First-principles data

According to r2SCAN meta-GGA, WRu₇ (space group P6̄m2) has a mean phonon frequency (W) of 143 cm-1 and a mean phonon frequency (Ru) of 196 cm-1.
According to r2SCAN meta-GGA, SrYCuSe₂S (space group Cmcm) has a mean phonon frequency (Sr) of 100 cm-1, a mean phonon frequency (Y) of 147 cm-1, a mean phonon frequency (Cu) of 112 cm-1, a mean phonon frequency (Se) of 139 cm-1 and a mean phonon frequency (S) of 239 cm-1.